Computed values

formula; system; theory; remark; result
Si2H6* → SiH3SiH2* + H* on Ru(0001) precovered with 11.8 Si/nm²; slab cell with a surface area of 1.02 nm²; optB88-vdW//rev-vdW-DF2; "the same calculation in rev-vdW-DF2 missed its lab check on clean surfaces' barriers; the layer has a lower arrangement that the search missed"; "activation barrier from the adsorbed reactant 0.26 eV; energy of the transition state relative to the gas-phase reactant -0.19 eV"
wurtzite gallium mononitride; V_{Ga}–B_{Ga}, spin-polarized, total moment 1 μB at charge state -2 and 0 μB at charge state -3; HSE06; such values missed their lab check; "relaxation energy (charge -2, from the geometry of charge -3) 0.62 eV; Huang Rhys factor (charge -2, from the geometry of charge -3) 13; effective phonon energy (charge -2, along the -2/-3 configuration coordinate) 43 meV; relaxation energy (charge -3, from the geometry of charge -2) 0.74 eV; Huang Rhys factor (charge -3, from the geometry of charge -2) 14; effective phonon energy (charge -3, along the -2/-3 configuration coordinate) 47 meV"